Calculated properties

monoclinic La3Si2O8Cl [C2/c] by r2SCAN => energy of formation -3.50 eV/atom
trigonal ZnIn2SeS2 [P3m1] by r2SCAN+rVV10 => energy of formation -0.66 eV/atom
hexagonal Rh6BeAs4 [P-6m2] by r2SCAN => energy of formation -0.47 eV/atom
K4TeO5 [I4] by r2SCAN => energy of formation -1.60 eV/atom
hexagonal Tl3OCl [P6_3/mmc] by HSE06 => energy of formation -0.69 eV/atom
rhombohedral PmErIn2Te4 [R-3m] by r2SCAN => energy of formation -1.15 eV/atom
trigonal Mg2SBr2 [P-3m1] by r2SCAN+rVV10 => energy of formation -1.70 eV/atom
orthorhombic CsWO3F [Pmn2_1] by r2SCAN => energy of formation -2.60 eV/atom
CdB26N26 [P321] by r2SCAN+D4 => energy of formation -1.33 eV/atom
monoclinic Na2H(OH) [Pm] by PBEsol => energy of formation -0.89 eV/atom
hexagonal HfZr5 [P-62m] by r2SCAN => energy of formation 0.01 eV/atom
monoclinic NaCaBiSe3 [C2/m] by r2SCAN+rVV10 => energy of formation -1.34 eV/atom
cubic CsCrCl3 [Pm-3m] by r2SCAN+rVV10 => energy of formation -1.89 eV/atom
tetragonal LiMo2Al5 [P4/mmm] by r2SCAN => energy of formation -0.28 eV/atom
cubic LiYReH6 [F-43m] by r2SCAN => energy of formation -0.37 eV/atom
VO2F [Pc] by r2SCAN => energy of formation -2.64 eV/atom
cubic LiHoAl2 [Fm-3m] by r2SCAN => energy of formation -0.24 eV/atom
KBaTeBr [P3m1] by vdW-DF-cx => energy of formation -1.71 eV/atom
double perovskite Ba2DySbO6 by PBEsol => energy of formation -2.77 eV/atom
YTh [P4/mmm] by PBEsol => energy of formation 0.05 eV/atom
Cr3Si-type Nb3Pt by r2SCAN => energy of formation -0.46 eV/atom
monoclinic Bi2Se3 [C2/m] by r2SCAN => energy of formation -0.43 eV/atom; vs experiment: Bi2Se3 (R-3m): formation enthalpy -0.2906 eV/atom
monoclinic Mg2Zr3S6 [C2/m] by r2SCAN => energy of formation -1.69 eV/atom
GeNb2O6 [Cc] by r2SCAN => energy of formation -2.53 eV/atom